Simulation summary

At the r²SCAN molecular dynamics level, the recoil ejection of SiF3 from the surface of Si(110), with one H on each top Si atom, then modified (added HF: 3.2 per nm²) (kick along the outward normal to the group SiF3 as a whole, which has 1 Si-Si bond to the surface and whose Si lies 0.97 Å below the highest atom, 1.25 nm² cell at 0 K, one trajectory after a recoil of 5.712 eV) shows a displacement of the most displaced slab atom as the departing SiF₃ clears the surface of 1.80 Å.
At the r²SCAN molecular dynamics level, the recoil ejection of H2O from the surface of reconstructed OH-terminated a-Al₂O₃ surface (H₂O with 1 O-Al bond to the surface given 1.923 eV of translational energy straight out along the normal, its O starting 1.98 Å under the highest atom, single run in a 1.11 nm² cell at 0 K) (remark: may be off, as the trajectory didn't conserve energy well; a learned potential made the glass) shows a displacement of the most displaced slab atom as the departing H₂O clears the surface of 1.24 Å.
At the r²SCAN molecular dynamics level, the recoil ejection of SiO(CH3) from the surface of α-cristobalite SiO₂(101) with 4.9 OCH₃ per nm² (SiO(CH₃) launched as a whole with 31.68 eV along the outward normal, its Si having 3 bonds to surface O and lying 3.33 Å below the outermost atom, 1.63 nm² surface cell, T = 0 K, single trajectory) shows a displacement of the most displaced slab atom as the departing SiO(CH₃) clears the surface of 0.89 Å.
At the r²SCAN molecular dynamics level, the recoil ejection of SH from the surface of H-dosed single-layer MoS₂, 1.4 H per nm² (SH launched as a whole with 3.371 eV along the outward normal, its S having 3 bonds to surface Mo and lying 1.06 Å below the outermost atom, 1.40 nm² surface cell, T = 0 K, single trajectory) shows a displacement of the most displaced slab atom as the departing SH clears the surface of 0.87 Å.
At the r²SCAN molecular dynamics level, the recoil ejection of AlCl from the surface of Cl-modified Al(110) (1.1 Cl nm⁻² added to the bare surface) (kick along the outward normal to the group fragment of 1 Al and 1 Cl as a whole, which has 7 Al-Al bonds to the surface and whose Al lies 2.15 Å below the highest atom, 0.90 nm² cell at 0 K, one trajectory after a recoil of 2.704 eV) shows a largest displacement in the slab (as the fragment of 1 Al and 1 Cl comes clear) of 0.15 Å.
At the r²SCAN molecular dynamics level, the recoil ejection of Ga(NH2) from the surface of GaN(101̄0) with every top-layer Ga capped by one NH₂ group and every top-layer N capped by one H (Ga(NH₂) launched as a whole with 12.65 eV along the outward normal, its Ga having 3 bonds to surface N and lying 2.47 Å below the outermost atom, 0.99 nm² surface cell, T = 0 K, single trajectory) (remark: may be off, as the trajectory didn't conserve energy well) shows a displacement of the most displaced slab atom as the departing Ga(NH₂) clears the surface of 2.10 Å.